{"formula": "decomposition of surface-bound HCN to surface-bound CH and N on Ru(0001) already carrying 5.9 N adatoms per nm²", "case": "supercell area of 1.02 nm²", "xc": "harmonic transition-state theory on RPBE//rev-vdW-DF2", "remark": "the barrier may be too high, as the path starts above the reactants' lowest state", "base-10 logarithm of the forward reaction rate constant in s⁻¹ at 200 °C": 0.4, "base-10 logarithm of the forward reaction rate constant in s⁻¹ at 300 °C": 2.5, "base-10 logarithm of the forward reaction rate constant in s⁻¹ at 400 °C": 4.1, "log10 of the reverse rate constant in s⁻¹ at 300 °C, per site at unit coverages": -0.1}